Computed values

r2SCAN meta-GGA run on Pb3CdSn3Te7 [#1], neutral Pb vacancy (site 2 of 3), supercell of 28 atoms finished: mean outward shift of the defect site's first shell of neighbours = 0.003 Å, largest shift of a host atom = 0.219 Å
r2SCAN meta-GGA run on HfNiP [#194], (11-20) surface, 3.7 Å slab finished: density of states within about 0.2 eV of the Fermi level = 0.729 states/eV per atom
BLYP run on Pd2Ni6N [#225], (111) surface, 4.2 Å slab (remark: doubtful) finished: density of states within about 0.2 eV of the Fermi level = 1.508 states/eV per atom
optB88-vdW run on GaGe2Sb [I-42d], neutral Li interstitial, 32-atom cell, from the pure elements (remark: doubtful: it includes the strain energy of another functional's geometry) finished: formation energy = 0.08 eV
Stillinger-Weber (force field) run on CdHg2S3 [#44] finished: bulk modulus = 66 GPa
r2SCAN+D3(BJ) run on In3GaSe3S [#160], neutral Se vacancy (site 3 of 3), supercell of 32 atoms finished: calculated widest gap near the Fermi level = 0.641 eV, calculated gap between filled and empty levels = 0.641 eV
PBEsol+D3(BJ) run on InGeTe3 [#162], two-dimensional (2D) nanosheet, 1L nanosheet finished: calculated smallest direct gap = 0.922 eV
DFT (PBEsol) run on MgTiCuIn, (110) thin film, approximately 11 Å thick, with Sn on the outermost In sites finished: density of states within about 0.2 eV of the Fermi level = 0.769 states/eV per atom, spin polarisation near the Fermi level = -5.82 %, largest spin moment on one atom = 0.471 μB
r2SCAN meta-GGA run on YNi2Ga [#194], (11-20) surface, 10.2 Å slab finished: surface energy = 1.69 J/m²
HSE06 hybrid DFT run on Ca2Pd3Sb2 [#12], (100) surface, 5.0 Å slab (remark: doubtful) finished: density of states within about 0.2 eV of the Fermi level = 0.399 states/eV per atom
HSE06 hybrid DFT run on ScV2Ga4 [#139], (101) surface, 8.0 Å slab finished: calculated band gap = 0.00 eV
MACE-MPA-0 (machine-learned potential) run on LaY2Ni9 [R-3m] finished: elastic constant C44 = 54.67 GPa, Poisson's ratio (Hill average) = 0.314, longitudinal speed of sound in a polycrystal = 4.923 km/s, transverse speed of sound in a polycrystal = 2.564 km/s, elastic Debye temperature = 347.6 K